Computed values

an antiparallel bilayer of PtS2 sliding from AbC AcB to AbC BaC stacking, at -4% biaxial strain, sites lettered from the bottom, anions in capitals
functional: rev-vdW-DF2
remark: not checked against measurements; sensitive to the choice of valence shells
shear-type domain boundary energy (Frenkel-Kontorova): 0.780 eV/nm
FK-model line energy of a tensile stacking boundary: 1.373 eV/nm
tensile domain wall width (Frenkel-Kontorova model): 5.42 nm

the gas-phase ion-pair formation e⁻ + IrI3 → IrI2⁺ + I⁻ + e⁻
functional: CCSD(T)//ωB97X-D3(BJ)
remark: not checked against measurements; a ground state's spin is unsure
minimum energy thermochemically required for the reaction at 0 K: 7.42 eV

an isolated pair of neutral Cr and Pt atoms, lowest electronic state found, head-on collision, by centre-of-mass energy
functional: scalar-relativistic PBE0
remark: not checked against measurements; lacks spin-orbit coupling, which matters here
apsis of the collision at 1 eV: 1.765 angstrom
apsis of the collision at 3 eV: 1.679 angstrom
apsis of the collision at 10 eV: 1.516 angstrom
apsis of the collision at 30 eV: 1.314 angstrom
apsis of the collision at 100 eV: 1.074 angstrom

diamond cubic Si in Fd-3m, C on Si's site next to interstitial N, charge 0, C1 symmetry, local vibrational mode: the 4th highest of 5
functional: r²SCAN
harmonic isotope shift ν(¹³C) − ν(¹²C) for substitution of the defect C atom: -18.6 cm-1
change in harmonic wavenumber when one silicon-28 atom 1.98 Å from the defect's carbon is replaced by silicon-30: -2.2 cm-1

bare Ru(0001), reaction Ru(chd)(CO)3 → Ru(chd)(CO)3* (between the inhibitors; Ru(chd)(CO)3 = tricarbonyl(1,3-cyclohexadiene)ruthenium) at a full inhibitor layer of pyridine (bound by pyridine → pyridine*; 2.5 per nm²), 1.57 nm² cell
functional: optB88-vdW//r²SCAN+rVV10
remark: not checked against measurements; the inhibitors move aside, over an unknown barrier; the top may be a constrained point on the way into the layer
ΔE‡ relative to the separated reactants: 0.70 eV
activation barrier from the adsorbed state: 1.48 eV

Pt(MeCp)Me3 adsorbed on bare MgO(100), coverage 0.71 per nm², intact
functional: rev-vdW-DF2//r²SCAN+rVV10
remark: not checked against measurements
E_ads (negative for stable adsorption): -0.56 eV

a free-standing (001) film of 6 cation layers cut from brookite (Pbca) TiO2, indexed on a 9.2 × 5.4 × 5.1 Å cell, at +2% biaxial strain, bare
functional: r²SCAN+rVV10
remark: not checked against measurements; the k-mesh can miss a band edge
mean electron affinity χ of the two faces, referenced to the bulk conduction band minimum: 4.67 eV

boron nitride (BN) in #216, in tension along [111], other stresses relaxed
functional: r²SCAN
σ_true (tension, ε = 10%): 55.2 GPa
σ_true (tension, ε = 10.6%): 54.0 GPa
σ_true (tension, ε = 11.2%): 51.9 GPa
σ_true (tension, ε = 12.5%): 34.0 GPa

silicon carbodiimide nitride (Si₂CN₄) in #41, Li interstitial (Liᵢ)
functional: DD-RSH-CAM
remark: a lower state may be missing; the carriers may be the host's own; a further charge may be stable; this method missed its lab check
only stable charge state: 1 e

hydroxylated monoclinic ZrO₂(-111) with 4.5 bridging OH/nm², reaction O-H* + BCl3 → O-BCl2* + HCl (first ligand exchange), 1.33 nm² cell
functional: transition-state theory on ωB97M-V//r²SCAN+rVV10
remark: r2SCAN+rVV10 missed its lab check on barriers
log₁₀ of the first-order rate constant for reaction from the adsorbed state, in s⁻¹, at 100 °C: -3.2
log₁₀ of the first-order rate constant for reaction from the adsorbed state, in s⁻¹, at 200 °C: 0.2
log₁₀ of the first-order rate constant for reaction from the adsorbed state, in s⁻¹, at 300 °C: 2.3
log₁₀ of the first-order rate constant for reaction from the adsorbed state, in s⁻¹, at 400 °C: 3.8

(Si_Hf, V_O) defect pair at the 180° domain wall parallel to (010) in the polar orthorhombic Pca2₁ phase of Hf₀.₅Zr₀.₅O₂, with the tetragonal pattern reversed and the polar layers in register, which is locally Pbca, cations ordered in planes that alternate along c, charge 0, defect at (0, 0, 0) and (0.25, -0.25, -0.25) of the non-polar parent's cell, 3-fold O site, one defect per 53 Å² of wall, wall moving with oxygen crossing the cation plane
functional: r²SCAN+rVV10
remark: not checked against measurements; the defect partly reverses its neighbours; a lower path may be missing; an upper bound
activation energy for the domain wall to step through the defect (easier direction): 0.339 eV
energy barrier for the domain wall to step through the defect in the harder direction: 0.817 eV
Ea for domain-wall motion past the defect (overall, easy direction): 1.612 eV
overall barrier to wall passage through the defect, higher-barrier direction: 1.683 eV

amorphous InGaZnO4 of low density (5.24 g/cm³), O atom (bonded to 2 In and 2 Ga at 1.91 to 2.42 Å), defect-free, quenched sample 5
functional: r²SCAN with semicore states
remark: such values missed their lab check; a learned potential made the glass
C_Q(¹⁷O): 3.49 MHz

molybdenum disilicide (MoSi₂) in #139, Au diffusing by the vacancy mechanism, on Mo's site, paired with a vacancy of Mo, rich limits set by the pure elements or spontaneous vacancies, ignoring other compounds
functional: optB86b-vdW on r²SCAN geometries
remark: the same calculation in r2SCAN missed its lab check; may not be converged with the cell's size; an upper bound; diffusion in real samples may be far faster
activation energy for diffusion including vacancy formation in the molybdenum-rich limit: 9.13 eV
activation energy for diffusion including vacancy formation in the silicon-rich limit: 7.76 eV

β-Si₃N₄(0001) with mixed NH₂ (6.0 per nm²) and NH (6.0 per nm²) termination, reaction N-H* + Hf(OMe)4 → N-Hf(OMe)3* + MeOH (first ligand exchange), 1.50 nm² cell
functional: r²SCAN+rVV10
TS distance between the H and O atoms that become bonded: 1.16 angstrom
TS distance between the Hf and N atoms that become bonded: 2.19 angstrom
d(N–H) at the TS (bond cleaved): 1.36 angstrom
d(Hf–O) at the TS (bond cleaved): 2.28 angstrom
lower bound on the imaginary vibrational wavenumber of the transition state: 767 cm-1

clean (111) surface of copper, reaction [CH3S]* + HfCl4 → Cl* + [CH3S]HfCl3 at a full inhibitor layer of methanethiol (bound by MeSH → CH3S* + ½ H2; 6.1 per nm²), less one molecule per cell,, 1.48 nm² cell, gas at 10 Pa
functional: transition-state theory on optB88-vdW//r²SCAN+rVV10
remark: not checked against measurements; no saddle was found; the products lie above the transition state; with estimated vibrations
log10 of the reactive sticking probability at 250 °C: -4.7

the gas-phase dissociation Co(CO)(NO)(CNMe)⁻ → Co(CO)(NO) + CNMe⁻ (as loosely held pieces), CNMe: methyl isocyanide
functional: ωB97M-V//ωB97X-D3(BJ)
remark: not checked against measurements; the double hybrid and the other functionals disagree; spin-contaminated
fragmentation energy at 0 K: 2.67 eV

Ir(111), with a quarter layer of O in fcc hollows (2×2), C atom (in CH3Ga; bonded to 3 H and Ga) of reacted GaMe3 (split into CH3Ga (on Ir) and 2 × CH3 (on Ir)), coverage 0.98 per nm²
functional: PBEsol ΔSCF on r²SCAN+rVV10 geometries
remark: its lab check passed, but had no case like this; other products may be lower
carbon 1s electron binding energy below the Fermi level after calibration against a single experimental peak: 283.79 eV

gaseous C2N2, name: cyanogen
functional: binary-encounter-Bethe (BEB) theory on Hartree-Fock orbitals with an ωB97M-V threshold
remark: not checked against measurements
electron-impact ionization rate constant (Maxwellian EEDF, Te = 2 eV): 3e-17 m³/s
electron-impact ionization rate constant (Maxwellian EEDF, Te = 3 eV): 4.2e-16 m³/s
electron-impact ionization rate constant (Maxwellian EEDF, Te = 5 eV): 4.1e-15 m³/s
electron-impact ionization rate constant (Maxwellian EEDF, Te = 10 eV): 2.8e-14 m³/s

GaN (wurtzite), Sc content 29.2% of cation sites, stress-free, one quasi-random Ga34Sc14N48 cell, uniform polarization reversal through the layered hexagonal structure
functional: r²SCAN+rVV10
remark: this method missed its lab check; real films switch at far lower fields
theoretical intrinsic coercivity from the steepest slope of the polarization-reversal path, forward: 23.0 MV/cm
Ec,int from the path's maximum slope, backward direction: 22.9 MV/cm

gaseous InH3(PMe3)⁺, doublet, in loosely held pieces, cation of: trihydrido(trimethylphosphine)indium
functional: ωB97X-D3(BJ)
ZPE: 3.629 eV

F-substituted O site in an a-SiO₂ stack with Ru(0001) electrodes on both sides and 1.1 more O per square nanometre, 7.2 Å from the electrode's outer plane at interface 1, in the amorphous SiO2, at a site bonded to 2 Si, 10.5×10¹³ per cm²
functional: r²SCAN
remark: one site in one model
equilibrium defect charge state at the electrode's Fermi level: 0.00 e
number of electrons donated to the metal gate by the defect, Bader partitioning: 0.03
Bader charge on F: -0.87 e
shortest interatomic distance from the F atom to a bonded neighbor, Si: 1.57 angstrom

amorphous In-Ga-Zn oxide (In:Ga:Zn = 3:2:1), O atom (bonded to 1 In, 1 Ga and 1 Zn at 1.81 to 2.13 Å), defect-free, quenched sample 2
functional: r²SCAN with semicore states
remark: such values missed their lab check; a learned potential made the glass
C_Q(¹⁷O): -5.20 MHz

clean (110) surface of tungsten, reaction CH3O3S* → CH3O2S* + O* at a full inhibitor layer of methanesulfonic acid (bound by MeSO3H → CH3SO3* + ½ H2; 6.1 per nm²), 1.48 nm² cell
functional: transition-state theory on optB88-vdW//r²SCAN+rVV10
remark: r2SCAN+rVV10 missed its lab check on layers' densities and losses
activation energy of the forward reaction from the local Arrhenius slope at 250 °C: 1.11 eV
log10 of the forward rate constant in s⁻¹ at 250 °C: 3.0

slab model of the monoclinic HfO₂ (-101) surface (P21/c, free-standing, 8 cation layers), with 1 HF taken up on each face per 35 Å² cell
functional: HSE06 on r²SCAN+rVV10 geometries
remark: not checked against measurements
E_surf (mean of both faces, relative to the crystal and free HF at 0 K): 0.3 J/m2
formation energy relative to monoclinic P21/c bulk and gas-phase HF at 0 K: 84.3 meV per cation
adsorption energy per HF relative to the bare film (negative if favorable): -2.502 eV